Computed values

RuScP(10-10) surface [P-62m, #189] by r2SCAN → E_surf 2.07 J/m2
CdAg2GeS4 [Pmn21, #31] by a search for surface states (r2SCAN) (remark: may differ on a face or cut of like energy) → theoretical extent of unoccupied surface states into the band gap 0.00 eV, theoretical energy by which filled surface states extend into the bandgap 0.01 eV, theoretical total extent of surface states into the band gap 0.01 eV
Ni9O10 [P-1, #2] by r2SCAN+U (remark: the magnetic order is undecided) → total magnetic moment per atom 0.00 μB per atom
famatinite-type Cu3AsSe4 by HSEsol → theoretical minimum vertical gap between the valence and conduction bands 0.38 eV, D_calc 5.80 g/cm^3, decomposition energy (negative if stable) -44 meV per atom [measured: band gap = 0.88 eV (298 K), density = 5.61 g/cm³]
Al3Fe2Si [P4mm, #99] by r2SCAN (remark: the magnetic order is undecided) → highest magnetic moment on any atom 1.00 Bohr magnetons, μ_0M_s 0.16 T, spin polarization ratio at the Fermi energy (absolute value) 100 %, FM stabilisation energy against the most favourable competing order 0.0 meV per magnetic atom
PdCd4Ag8Ge3Te12Se4 [Cm, #8] by r2SCAN+rVV10 → total magnetic moment per atom 0.00 μB per atom
Zr7CeSr8O24(20-3) surface [P-1, #2] by r2SCAN → E_surf 1.24 J/m2
half-Heusler MgAuSn [F-43m], (110) surface, slab: large by RPBE → ΔE_H (RPBE) 0.108 eV
TlO(CH4N2)(CH4PO3N2)(CH5PO3N2)2(OH)2 [P1, #1] by r2SCAN+rVV10 → bulk modulus B 26 GPa
Ni5Rh6 [P-1] by r2SCAN → cell volume per atom 12.5 Å³ per atom
Re3RbAs2 [C2/m, #12] by PBEsol → theoretical electronic band gap 0.00 eV
GeI3Br4 [Amm2, #38] by r2SCAN+rVV10 → modulus of elasticity in shear 4 GPa, Young's modulus E 11 GPa
NpCs2O4 [I4/mmm, #139] by r2SCAN+U → energy required to liberate one O2 molecule 6.19 eV per molecule, mass loss as O2 in the first decomposition step 1.4 %
Sn6Mn6Sc(0001) surface [P6/mmm, #191] by RPBE → ΔE_N (RPBE) -0.49 eV
Ti2MnSr3O9(01-12) surface [P-3m1, #164] by r2SCAN+U → energy of adsorption of CO at a metal or metalloid ion site -0.37 eV
Sc3Co [Cmcm], (041) surface, no spin by r2SCAN → E_surf 1.17 J/m2